| Crystal | Space group | System | Functional | Remark | Result |
|---|---|---|---|---|---|
| tetragonal Pb2CO2 | I-4m2, No. 119 | on the lattice of Sn2CO2 | PBE+D3(BJ) | - | average nearest-neighbor distance ⟨d_NN⟩ 2.105 Å; average of the 4 shortest interatomic distances from the Pb site 2.139 Å |
| cubic Ni2AuSn | Fm-3m, No. 225 | - | PBEsol | - | density of states within about 0.2 eV of the Fermi energy 0.527 states/eV per atom; mean Fermi velocity ⟨v_F⟩ 6.690 10⁵ m/s |
| AgCuIn4 | I422 | +3% uniaxial strain along [001] | r2SCAN | - | lattice constant a 6.756 Å; c-axis lattice parameter 5.542 Å; calculated density 8.280 g/cm3; average nearest-neighbor distance ⟨d_NN⟩ 2.854 Å; minimum first-shell distance around Cu 2.771 Å; longest Cu bond length in the first coordination shell 2.895 Å |
| Li2FeNi3O8 | R-3m | +2.25% biaxial strain in the (0001) plane | LDA | - | lattice constant a 5.731 Å; c-axis lattice parameter 13.41 Å; calculated density 4.880 g/cm3; average nearest-neighbor distance ⟨d_NN⟩ 1.878 Å; minimum first-shell distance around O 1.865 Å; longest O bond length in the first coordination shell 1.948 Å |
| trigonal MoSi4C5 | P3m1, No. 156 | +3% uniaxial strain along [0001] | MACE-MPA-0 (machine-learned potential) | - | volume per atom 11.2 Å³ per atom |
| cubic Fe3Sb | Pm-3m, No. 221 | - | PBE | doubtful | magnetic moment 2.00 μB per atom |
| tetragonal In2TaNb3Ge4Sb2 | I4mm, No. 107 | - | WC | - | ΔH_f -0.15 eV per atom |
| InGaS2 | - | sheet | MACE-MPA-0+D3(BJ) (machine-learned potential) | - | ΔH_f -0.58 eV per atom |